First-principles data

tetragonal As1 Cu1 In2 Te2 [I$\bar{4}$m2], at 300 K by r2SCAN+rVV10 → lattice thermal conductivity (a) 9.8 W/(m K), lattice thermal conductivity (b) 9.8 W/(m K), lattice thermal conductivity (c) 6.6 W/(m K)
orthorhombic Ca1 Mg2 N4 W1 [Pmn2$_1$] by r²SCAN → energy of formation -1.14 eV per atom
orthorhombic Pt1 Sb1 Si1 [Pbca] by r²SCAN → highest polar longitudinal frequency 395 cm-1
monoclinic Al1 Ca2 O5 V1 [Cm] by r2SCAN+U and HSE06 → elastic constant (C44) 69.7 GPa, elastic constant (C55) 87.0 GPa, elastic constant (C66) 70.8 GPa, elastic constant (C15) 4.3 GPa, elastic constant (C25) 16.8 GPa, elastic constant (C35) 2.8 GPa
InCrVF6 [P312] by r2SCAN+U and HSE06 → strongest infrared line 494 cm-1, strongest infrared line's intensity 920 km/mol, total infrared intensity 2441 km/mol, highest polar longitudinal frequency 571 cm-1
cubic As1 Ga4 P3 [P$\bar{4}$3m], at 300 K by r²SCAN → frequency below which heat is carried (50%) 60 cm-1, frequency below which heat is carried (90%) 114 cm-1
orthorhombic Cr1 Mg2 N3 [Cmc2$_1$] by r²SCAN → vibrational free energy (50 K) 79 meV/atom, vibrational free energy (100 K) 78 meV/atom, vibrational free energy (200 K) 72 meV/atom, vibrational free energy (298 K) 60 meV/atom, vibrational free energy (600 K) -11 meV/atom, vibrational free energy (1000 K) -159 meV/atom
Zr3GaC [Cmcm] by r²SCAN → plasma energy 3.8 eV, root mean square Fermi speed 0.40 ×10⁶ m/s, states of both spins at Fermi level 0.62 per eV per atom, electron phonon coupling lambda 0.44, transport electron phonon coupling 0.53, phonon energy below which half of the transport coupling lies 19 meV